Se2Te2TiZr in P3m1, uniaxial [11-20] strain of +1% / r2SCAN+D3(BJ) / average strain perpendicular to the loading direction: -0.223 %
YScAlN3 in P3m1, +2% uniaxial strain along [0001] / DFT-PBEsol / average strain perpendicular to the loading direction: -0.359 %
wurtzite CdS, uniaxial [1-100] strain of -1.5% / DFT-HSE06 / average strain perpendicular to the loading direction: 0.528 %
Hf2Se3Te3Ti in P3m1, uniaxial [11-20] strain of +1.5% / r2SCAN+D3(BJ) / average strain perpendicular to the loading direction: -0.293 %
GeLi2PbS4 in I-42m, uniaxial [001] strain of +1.2% / DFT-r2SCAN / average strain perpendicular to the loading direction: -0.356 %
HfTiSi in P4/nmm, +1.6% uniaxial strain along [110] / DFT-r2SCAN / average strain perpendicular to the loading direction: -0.321 %
TiSiC2 in R3m, -1% uniaxial strain along [0001] / DFT-r2SCAN / average strain perpendicular to the loading direction: 0.215 %
δ′-NNb, uniaxial [1-100] strain of -0.75% / DFT-r2SCAN / average strain perpendicular to the loading direction: 0.183 %
Ag2CuPt3 in P-3m1, uniaxial [11-20] strain of -1% / DFT-r2SCAN / average strain perpendicular to the loading direction: 0.317 %
2H-Se2W in P6_3/mmc, uniaxial [0001] strain of -2% / r2SCAN+D3(BJ) / average strain perpendicular to the loading direction: 0.109 %
N2Zr3 in R-3m, uniaxial [1-100] strain of -1.2% / DFT-r2SCAN / average strain perpendicular to the loading direction: 0.307 %
Al4CdP4Te in R3m, uniaxial [11-20] strain of +2% / DFT-r2SCAN / average strain perpendicular to the loading direction: -0.505 %
Ti3Cu4 in I4/mmm, -1% uniaxial strain along [001] / DFT-r2SCAN / average strain perpendicular to the loading direction: 0.343 %
AlBAs2 in R3m, -1% uniaxial strain along [1-100] / DFT-r2SCAN / average strain perpendicular to the loading direction: 0.183 %
Ba5Ta4O15 in P-3m1, -0.8% uniaxial strain along [1-100] / DFT-HSE06 / average strain perpendicular to the loading direction: 0.223 %
Al3Ga3P2Sb4 in P3m1, uniaxial [11-20] strain of -1.5% / DFT-r2SCAN / average strain perpendicular to the loading direction: 0.357 %
InAl2N3 in P3m1, +3% uniaxial strain along [0001] / DFT-r2SCAN / average strain perpendicular to the loading direction: -0.545 %
Al2AsSb in P4/mmm, uniaxial [110] strain of +2.4% / DFT-r2SCAN / average strain perpendicular to the loading direction: -0.523 %
ZnHfO3 in R3c, -0.75% uniaxial strain along [1-100] / DFT-r2SCAN / average strain perpendicular to the loading direction: 0.244 %
GaIn3Se4 in R3m, uniaxial [11-20] strain of +0.8% / r2SCAN+D3(BJ) / average strain perpendicular to the loading direction: -0.228 %
LaRh2Zn3 in P6/mmm, +1% uniaxial strain along [1-100] / DFT-r2SCAN / average strain perpendicular to the loading direction: -0.347 %
Al4Pt2Ru in R-3m, uniaxial [0001] strain of -1% / DFT-r2SCAN / average strain perpendicular to the loading direction: 0.262 %
Ga2Se2Te in I41md, -1% uniaxial strain along [001] / DFT-r2SCAN / average strain perpendicular to the loading direction: 0.165 %
D022-GaMn3, uniaxial [001] strain of -1% / DFT-r2SCAN / average strain perpendicular to the loading direction: 0.297 %
MgO2Zn in R-3m, uniaxial [0001] strain of +0.8% / DFT-r2SCAN / average strain perpendicular to the loading direction: -0.182 %
AlB2-type Si2Y, uniaxial [0001] strain of +0.8% / DFT-r2SCAN / average strain perpendicular to the loading direction: -0.151 %
LaRhP in I41md, -0.8% uniaxial strain along [110] / DFT-r2SCAN / average strain perpendicular to the loading direction: 0.259 %
MgCdS2 in P3m1, -3% uniaxial strain along [1-100] / DFT-r2SCAN / average strain perpendicular to the loading direction: 1.065 %
Mg2Al2S2Se3 in P-3m1, -4.5% uniaxial strain along [1-100] / HSE06+D3 / average strain perpendicular to the loading direction: 1.138 %
Al3CoPt2 in P4/mmm, uniaxial [110] strain of -1.5% / DFT-r2SCAN / average strain perpendicular to the loading direction: 0.552 %
AsF6K in R-3, uniaxial [0001] strain of +3% / DFT-r2SCAN / average strain perpendicular to the loading direction: -0.598 %
Zr2S in P63/mmc, +0.75% uniaxial strain along [0001] / DFT-r2SCAN / average strain perpendicular to the loading direction: -0.220 %